r²SCAN gives Hf2 Mg1 O5 (space group Cmcm) (at 300 K) a κ_lat of 11 W m-1 K-1, a lattice thermal conductivity κ_pure of isotopically pure material of 11 W m-1 K-1, a phonon thermal conductivity for a grain size of 100 nm of 5.4 W m-1 K-1, a lattice thermal diffusivity of 4.7 mm²/s, a constant-volume heat capacity of 2.39 MJ/(m³ K) and a Cv-weighted anharmonic phonon linewidth as % of frequency of 2.3.